Calculated properties

[r2SCAN] NiPtRhOs (space group No. 47): volume = 13.5 Å3/atom